| Compound | Symmetry | Case | Functional | Remark | Result | experimental value |
|---|---|---|---|---|---|---|
| ZrNi4Cd | F-43m | - | r²SCAN | - | heat of formation -0.3 eV atom⁻¹ | - |
| Sc2HfO5 | P-1 | - | r²SCAN | - | lowest zone-center optical phonon frequency 99 1/cm; highest zone-centre vibrational frequency including the LO shift 753 1/cm | - |
| AlSr2O3F | P4/nmm, tetragonal | - | r2SCAN+rVV10 | - | density ρ 4.93 g/cc; decomposition energy ΔEd (compound minus competing phases) 9 meV/atom; E_coh 5.92 eV atom⁻¹ | - |
| nickel hafnium titanium oxide (NiHfTi12O28) | C2/m, monoclinic | - | r2SCAN+U | - | density ρ 4.75 g/cc; decomposition energy ΔEd (compound minus competing phases) 46 meV/atom | - |
| niobium osmium silicide (NbOsSi) | Pnma, orthorhombic | (111) face | r²SCAN | - | surface energy γ 2.5 J/m2 | - |
| ruthenium niobium oxide (Ru2NbO6) | Pmmn, orthorhombic | - | r²SCAN | - | average volume per atom 11 Å³/atom | - |
| copper indium selenide (CuInSe2) | C2/c, monoclinic | - | r2SCAN+rVV10, with faces that a learned potential relaxed and DFT didn't | - | 5 nm particle formation energy from slabs optimized with a machine learning potential rather than DFT -0.382 eV atom⁻¹ | - |
| indium aluminum oxide (InAlO3) | C2/m, monoclinic | - | a search for surface states (r2SCAN) | - | calculated total extent of surface states into the band gap 0.08 eV; calculated extent of occupied surface states into the band gap 0.00 eV; calculated in-gap extent of unoccupied surface states below the bulk CBM 0.08 eV | - |
| AuCu11Sr3RbO16 | Imm2, orthorhombic | - | r2SCANh | the magnetic order is undecided | magnetization M 0.0 μB/atom | - |
| SiOS | C2, monoclinic | - | r2SCAN+rVV10 | - | EST(h⁺) 0.05 eV; separation between the STH level and the top of the valence band 0.78 eV | - |
| ThSc8Ge2S8(130) slab | Cmcm, orthorhombic | - | r²SCAN | - | work function 3.1 eV | - |
| Al4Zn3MgB4O16 | Pm, monoclinic | - | HSE | - | calculated bandgap energy 6.6 eV | - |
| metallic rhodium (Rh) | P4_132, cubic | - | r²SCAN | the magnetic order is undecided | largest atomic magnetic moment 0.35 Bohr magnetons; μ_0M_s 0.24 T; absolute DOS spin polarization at EF 22 %; energy change from FM to the most stable non-FM ordering 1 meV per magnetic atom | - |
| Ta2HfSc6LiC6Cl6 | C2/m, monoclinic | - | r²SCAN | - | mean specific surface energy of the Wulff polyhedron 0.45 J/m2; fraction of the Wulff shape covered by the predominant {hkl} family 63 %; equilibrium crystal shape (ECS) flatness 4.06; elongation of the equilibrium crystal habit 1; equilibrium morphology sphericity 0.63; formation energy at a particle size of 5 nm -1.474 eV atom⁻¹ | - |
| HgCd3O4 | I-42m | - | r²SCAN | - | B0 104 GPa | - |
| bismuth hafnium oxide (Bi12HfO20) | R3, rhombohedral | - | HSE | - | calculated direct gap Eg^dir 3.52 eV | - |
| W3Al2Si4 | C2 | (001) surface | the study of adsorption in HSE06+D4 (starting from r2SCAN's structures) | - | hydrogen adsorption energy E_ads at the HSE06-D4 level -0.76 eV; nitrogen adsorption energy E_ads at the HSE06-D4 level -1.56 eV; E_ads(H) − E_ads(N) (HSE06+D4) 0.80 eV | - |
| calcium manganese beryllium arsenide (Ca7Mn16BeAs16) | Cm, monoclinic | - | HSE | - | calculated bandgap energy 0.7 eV | - |
| CuReCl4 | P63/mmc | - | r2SCAN+rVV10 | - | magnetization M 0.0 μB/atom | - |
| yttrium aluminum carbide (YAl3C3) | R3m, rhombohedral | - | r2SCANh | - | calculated bandgap energy 0.9 eV | - |
| CsCl-type RuSc(111) slab | - | - | r²SCAN | - | work function 3.8 eV | - |
| Al4GaSc5ZnO16 | C2/m, monoclinic | - | r²SCAN | - | magnetization M 0.0 μB/atom | - |
| titanium tin oxide (TiSn7O16) | Immm, orthorhombic | - | r²SCAN | - | average volume per atom 12 Å³/atom | - |
| Hf-Ta-W compound Hf2TaW3 | P-3m1, trigonal | (20-21) face | r²SCAN | - | surface energy γ 2.6 J/m2 | - |
| nickel gallium antimonide (NiGaSb) | F-43m, cubic | - | r²SCAN | - | calculated bandgap energy 0.0 eV | - |
| H6O13N4 | C2, monoclinic | - | r2SCAN+rVV10 | - | magnetization M 0.0 μB/atom | - |
| gallium sesquisulfide (Ga2S3) | C2/m, monoclinic | - | DD-RSH-CAM with spin-orbit coupling | - | calculated difference between the lowest direct and fundamental band gaps (E_dir − Eg) in DD-RSH-CAM 0.03 eV | - |
| ordered Mg0.5Zn0.5F2 | Cmmm, orthorhombic | - | r²SCAN | - | magnetization M 0.0 μB/atom | - |
| lithium niobium sulfide (Li3NbS4) | P-43m, cubic | - | r²SCAN | - | density ρ 1.79 g/cc; decomposition energy ΔEd (compound minus competing phases) 53 meV/atom; E_coh 4.16 eV atom⁻¹ | Li3NbS4 (rock salt): density 2.92 g/cm³ (powder, mechanochemically prepared, may contain amorphous phase, gas pycnometry) |
| HfNb3C3 | I4132 | neutral C vacancy, C-rich | r²SCAN | - | formation enthalpy 2.1 eV | - |
| V4Ba7KO16TeI | P1, triclinic | - | r²SCAN | - | density ρ 4.42 g/cc; decomposition energy ΔEd (compound minus competing phases) 66 meV/atom; E_coh 5.67 eV atom⁻¹ | - |
| uranyl sulphate (UO2(SO4)) | C2/m, monoclinic | - | r2SCAN+rVV10 | - | exfoliation energy per unit area 11.9 meV/Å²; exfoliation energy without dispersion correction -0.40 meV/Å² | - |